DFT results

## bond scission of adsorbed CH2CNHCH2 that gives CH2CNHCH* and H* on ruthenium (0001)
optB88-vdW//rev-vdW-DF2 results
remark: the same calculation in rev-vdW-DF2 missed its lab check
activation energy from the adsorbed reactant: 0.61 eV

## reaction HMe-amd* → Me-amd* + H* on Rh(111), HMe-amd: N,N'-dimethylacetamidine, Me-amd: N,N'-dimethylacetamidinate
rev-vdW-DF2 results
remark: this method missed its lab check
activation energy from the adsorbed reactant: 0.73 eV
E_TS − E(gas-phase reactant): -1.33 eV

## CH3CCH_ads → CH3CC_ads + H_ads on aluminum-terminated Al3Ti(110)
RPBE//rev-vdW-DF2 results
activation energy from the adsorbed reactant: 0.76 eV
E_TS − E(gas-phase reactant): -0.33 eV

## the reaction CH3OH* → CH3O* + H* on Ni/Si-terminated NiSi(010) (axes b < a < c)
RPBE//rev-vdW-DF2 results
activation energy from the adsorbed reactant: 0.19 eV
E_TS − E(gas-phase reactant): -0.04 eV

## cleavage of PtCl2(CO)2* into PtCl2(CO)* and CO* on PtSi(011) terminated by Si (axis convention b < a < c)
optB88-vdW//rev-vdW-DF2 results
remark: the same calculation in rev-vdW-DF2 missed its lab check; a pose with a barely broken bond is lower; it probably has a faster way to split; only an estimate, as no saddle converged
activation energy from the adsorbed reactant: 0.09 eV

## SiCl3OH(ads) → SiCl2OH(ads) + Cl(ads) on Si-terminated tetragonal WSi2(112)
rev-vdW-DF2 results
remark: this method missed its lab check
activation energy from the adsorbed reactant: 0.59 eV
E_TS − E(gas-phase reactant): 0.05 eV

## formation of CH3CH* and H* from C2H5* on the Mo/N-terminated β-Mo2N(001) slab
rev-vdW-DF2 results
remark: this method missed its lab check
activation energy from the adsorbed reactant: 0.58 eV

## loss of a C atom from CNH* to the Mo(110) surface, leaving NH* + C*
rev-vdW-DF2 results
remark: this method missed its lab check
activation energy from the adsorbed reactant: 0.97 eV

## Ir(111): cyclo[CCCH2CH2CCHCH2CH]* → cyclo[CCCH2CH2CCCH2CH]* + H*
optB88-vdW//rev-vdW-DF2 results
remark: the same calculation in rev-vdW-DF2 missed its lab check
activation energy from the adsorbed reactant: 0.77 eV

## MoOCl_ads → MoO_ads + Cl_ads on silicon-terminated Mo3Si(110)
rev-vdW-DF2 results
remark: this method missed its lab check
activation energy from the adsorbed reactant: 0.87 eV

## reaction CH3CH(CH3)NCH(O)CHNCH(CH3)CH3* → iPr-dad* + O* on Ni(111), iPr-dad: 1,4-diisopropyl-1,4-diazabutadiene
rev-vdW-DF2 results
remark: this method missed its lab check
activation energy from the adsorbed reactant: 0.42 eV

## reaction Ir(C2H4)(Cp)* → Ir(C2H4)* + (Cp)* on Al/Ir-terminated IrAl(110)
optB88-vdW//rev-vdW-DF2 results
remark: the same calculation in rev-vdW-DF2 missed its lab check
activation energy from the adsorbed reactant: 0.77 eV

## cyclo[CH(SiCl3)CHCHCHCH](ad) → C5H5(ad) + SiCl3(ad) step on the Si termination of C49-TiSi2(021) (unit cell with a < c < b)
optB88-vdW//rev-vdW-DF2 results
remark: the same calculation in rev-vdW-DF2 missed its lab check; a much lower path may exist; DFT didn't follow the whole path
activation energy from the adsorbed reactant: 1.41 eV
E_TS − E(gas-phase reactant): 0.16 eV

## Ta(NH3)Br* → TaBr* + NH3* on TaN(10-11) (ε phase, N-term.)
optB88-vdW//rev-vdW-DF2 results
remark: the same calculation in rev-vdW-DF2 missed its lab check; the barrier may be too low, as DFT didn't follow the whole path; the saddle is mainly another motion than the bond's breaking
activation energy from the adsorbed reactant: 0.36 eV

## dissociation of adsorbed Al(CH3CH(CH2)CH3)2Cl into adsorbed Al(CH3CH(CH2)CH3)Cl and CH3CH(CH2)CH3 on Al/Rh-terminated RhAl(110)
RPBE//rev-vdW-DF2 results
remark: an adsorbate has partly split
activation energy from the adsorbed reactant: 0.24 eV

## SiH2N(C(CH3)(NCH3))(CH3)* → Me-amd* + SiH2* on the Ru/Si-terminated (110) surface of CsCl-type RuSi, Me-amd: N,N'-dimethylacetamidinate
rev-vdW-DF2 results
remark: this method missed its lab check
activation energy from the adsorbed reactant: 0.67 eV

## cyclo[CH(SiI)CHCHCHCH](a) → Cp(a) + SiI(a) step on a NiSi2(111) slab with Si termination
optB88-vdW//rev-vdW-DF2 results
remark: the same calculation in rev-vdW-DF2 missed its lab check
activation energy from the adsorbed reactant: 0.44 eV

## reaction Mo((CH3)3CN)2* → Mo((CH3)3CN)* + (CH3)3CN* on Si-terminated tetragonal MoSi2(112)
r2SCAN+rVV10//rev-vdW-DF2 results
remark: the same calculation in rev-vdW-DF2 missed its lab check; the saddle has no imaginary mode on a rigid slab; a much lower path may exist
activation energy from the adsorbed reactant: 1.34 eV

## the reaction Al(C2H5)2Cl* → Al(C2H5)Cl* + C2H5* on Al-terminated γ-TiAl(110)
RPBE//rev-vdW-DF2 results
activation energy from the adsorbed reactant: 0.09 eV
E_TS − E(gas-phase reactant): -0.36 eV

## reaction Rh(C2H4)2(Cp)* → Rh(cyclo[CCHCHCHCH])(C2H4)2* + H* on Si-terminated MnP-type RhSi(011) (axes b < a < c)
optB88-vdW//rev-vdW-DF2 results
remark: the same calculation in rev-vdW-DF2 missed its lab check
activation energy from the adsorbed reactant: 0.71 eV
E_TS − E(gas-phase reactant): -0.36 eV

## the reaction CH3NH* → CH3* + NH* on Co(0001)
rev-vdW-DF2 results
remark: this method missed its lab check
activation energy from the adsorbed reactant: 1.14 eV

## reaction Cu(cyclo[CH2CH2CHCHCH2CHCHCH])* → Cu* + cyclo[CH2CH2CHCHCH2CHCHCH]* on Al-terminated θ-CuAl2(001)
rev-vdW-DF2 results
remark: this method missed its lab check; the saddle has no imaginary mode on a rigid slab; the surface itself rearranges
activation energy from the adsorbed reactant: 0.53 eV

## the reaction Co(PF2)* → Co* + PF2* on Al/Co-terminated CoAl(110)
rev-vdW-DF2 results
remark: this method missed its lab check
activation energy from the adsorbed reactant: 0.13 eV

## the reaction CH3CCHC* → CH2CCHC* + H* on Co/Si-terminated CoSi2(110)
RPBE//rev-vdW-DF2 results
activation energy from the adsorbed reactant: 0.64 eV